Ca3Pd, (010) film, about 10 Å thick | PBEsol | density of states within about 0.2 eV of the Fermi energy: 0.678 states/eV per atom
rhombohedral MgHfAs2 (R3m), (11-20) surface, 9.5 Å slab | optB88-vdW | vacuum work function: 4.7 eV
cubic Ta3Ru (Pm-3n), neutral N_{i}, 32 atoms/cell | r2SCAN+SOC | density of states within about 0.4 eV of the Fermi energy: 0.566 states/eV per atom
trigonal CsNaHgF6 (P312) | SevenNet-l3i5 (machine-learned potential) | E_form: -1.9 eV per atom
rhombohedral Ba2Pt6GaAs (R-3m) | r2SCAN+SOC | calculated energy band gap: 0.0 eV
orthorhombic Sc5In3N8 (Pmmm), neutral V_{In} (site 3 of 3), 32 atoms/cell | PBEsol (remark: doubtful: the moment doesn't fit the electron count, so bands are partly filled on this k-mesh) | net magnetic moment of the simulation cell (spin only): 1.918 μ_B | largest on-site spin moment: 0.190 μ_B
monoclinic HfZr5P6 (C2/m), Ta_{Zr} (site 3 of 3), substitution level 1/15 | HISS | density of states within about 0.4 eV of the Fermi energy: 0.406 states/eV per atom
Zr4SnSe10, neutral Se vacancy (site 1 of 5) in a sheet, 30-atom cell | PBEsol (remark: doubtful) | vacuum work function: 5.1 eV
monoclinic Li2BaSrP2 (C2/m) | SevenNet-0 (machine-learned potential) | bulk modulus B_0: 47 GPa
ferroelectric LiNbO3, Te_{Nb}, Te doping level: 12.5% | SCAN (remark: doubtful) | net magnetic moment of the simulation cell (spin only): 0.481 μ_B | largest on-site spin moment: 0.102 μ_B
orthorhombic Hf3Ru4Al (Pmmm) | OFR2 | density of states within about 0.4 eV of the Fermi energy: 0.343 states/eV per atom
orthorhombic Sr2Cu (Pnma), Ba_{Sr} (site 1 of 2), substitution level 1/16 | HSE06 | density of states within about 0.4 eV of the Fermi energy: 0.717 states/eV per atom
Sc2NS (P63/mmc) | r2SCAN | density of states within about 0.2 eV of the Fermi energy: 0.398 states/eV per atom
Fe4Co3 (R-3m), (0001) surface, 17.0 Å film | PBEsol | magnetic moment: 2.3 μB/atom
monoclinic Ag2Te2Se (C2/m), (100) surface, 13.8 Å slab | r2SCAN | vacuum work function: 5.1 eV
Pb5SnS5Se (P3m1), Ge substituting for Sn, 1 in 4 | HSE06 | calculated largest energy gap near the Fermi level: 0.760 eV | calculated energy separation between the highest filled and lowest empty states: 0.760 eV